HSE06 ΔSCF predicts that a Si atom (bonded to 3 O at 1.61 to 1.63 Å and 1 S at 2.12 Å; bonded to the added S; 3.2 Å into the amorphous SiO2 from the interface) at a Si dangling bond (backed by three O) with added SH (charge 0; 3.3 Å into the amorphous SiO2 from the interface) in a stack of SiO$_2$-on-silicon system with (001) substrate orientation (remark: atoms' shifts narrowly missed their lab check; one small model of the interface; the frozen core made Si's shifts 12% too large in test molecules) has a core-level Si 2p binding-energy shift (relative to the same atom without the defect) of 0.42 eV.